| Compound | Space group | Case | lab value | Method | Remark | Result |
|---|---|---|---|---|---|---|
| NiAgCu2 | I4/mmm | (100) surface, 7.5 Å film | - | GGA-PBEsol | doubtful | N(E) within ~0.2 eV of EF 0.633 states/eV per atom |
| tetragonal gallium(III) selenide (Ga2Se3) | I41md | - | Ga2Se3 (phase not stated): band gap = 1.98 eV | SOGGA | - | calculated largest gap near EF 1.686 eV; calculated energy gap between occupied and unoccupied states 1.686 eV |
| trigonal Ca3 Mg4 Y2 | P-3m1 | (0001) surface plane, 10.2 Å thick | - | HSE | doubtful | N(E) within ~0.2 eV of EF 0.879 states/eV per atom |
| orthorhombic Ru1 Ti3 | Immm | - | - | optB88-vdW | doubtful: it includes the strain energy of another functional's geometry | ΔHf -0.43 eV atom⁻¹ |
| trigonal Mg1 Ni1 Sc1 | P31m | Co_Ni (9-fold site), 1 out of 9 | - | r2SCAN+rVV10 | - | ΔE_sub 0.73 eV |
| orthorhombic Mn2 O8 W1 Zr1 | Cmmm | (100) surface plane, 9.7 Å thick | - | HISS | not the ground state | calculated energy gap 1.65 eV |
| monoclinic K2 Sb1 Sc1 Te4 | P2/m | - | - | mBEEF | - | volume per atom 34.6 Å3/atom |
| monoclinic In3 La2 Zn2 | P21/m | V_La (q = 0) (12-fold site), 28 atoms per supercell, pure elements as reference | - | PET-OMAD-S (machine-learned potential) | - | defect formation energy 2.88 eV |
| tetragonal Ga1 Mn1 Ni1 Pd1 | I-4m2 | (100) surface plane, 5.7 Å thick | - | MGGAC | - | N(E) within ~0.2 eV of EF 0.545 states/eV per atom; spin polarisation near the Fermi level -19.34 %; maximum atom-resolved spin moment 4.344 μB |
| RhIn2 | - | (10-10) film, about 13 Å thick, with Ga for the outermost In | - | vdW-DF-cx | - | work function φ 4.56 eV |
| orthorhombic Ag3 Pt5 Rh1 | Fmm2 | - | - | r²SCAN | - | ΔHf 0.07 eV atom⁻¹ |
| triclinic Ge5 Sn2 | P-1 | Si_Ge (site 2 of 5), 1 out of 20 | - | HSE | - | ΔE_sub 0.11 eV |
| hexagonal Ga1 Pd1 Sc1 | P-6m2 | (11-20) surface plane, 8.7 Å thick | - | HSEsol | - | calculated energy gap 0.00 eV |
| Zr3CoGe2 | Pnma | (001) surface, 10.4 Å film | - | r²SCAN | - | specific surface energy 1.82 J/m² |
| WTi2SiC4 | P3m1 | (11-20) surface, 8.1 Å film | - | r²SCAN | - | work function φ 3.98 eV |
| rhombohedral Co4 Ir1 Ru2 | R3m | (11-20) surface plane, 3.9 Å thick | - | GGA-PBEsol | - | specific surface energy 2.97 J/m² |
| orthorhombic Mg1 Sb2 Sr2 | Cmc21 | (010) surface plane, 8.8 Å thick | - | GGA-PBEsol | - | ionization potential 3.19 eV |
| monoclinic C6 Nb3 V2 W1 | Pm | - | - | HSE | - | N(E) within ~0.4 eV of EF 0.339 states/eV per atom |
| Ta2W3S8Se2 | Cm | sheet, 2 layers | - | rVV10 | - | cleavage energy 0.48 J/m² |
| As1 S1 Si1 | - | V_Si (q = 0) in a sheet, 36-site supercell | - | HSE12s | - | calculated largest gap near EF 1.311 eV; calculated energy gap between occupied and unoccupied states 0.804 eV |
| monoclinic Rh1 Y6 Zn5 | C2/m | Ga_Zn (next to 8 Y and 6 Zn), 1 out of 15 | - | HSE | - | N(E) within ~0.4 eV of EF 0.511 states/eV per atom |
| hexagonal P4 Ru6 Sc1 | P-6m2 | H_i (q = 0), 33 atoms per supercell, pure elements as reference | - | MACE-MPA-0 (machine-learned potential) | - | defect formation energy 0.48 eV |
| monoclinic Ga1 In3 N6 Sc2 | C2/m | Ga_In (q = 0) (site 1 of 2), 36-site supercell | - | PBE0 | - | calculated largest gap near EF 2.228 eV; calculated energy gap between occupied and unoccupied states 2.228 eV |
| Zr3PdPt3As4 | Cm | - | - | GGA-PBEsol | - | hole effective mass mh* harmonically averaged over directions 0.329 m_e; energy of mixing ΔE_mix (reference states: Zr3Pt4As4 and Zr3Pd4As4, both in space group I-42m) -0.231 meV/atom |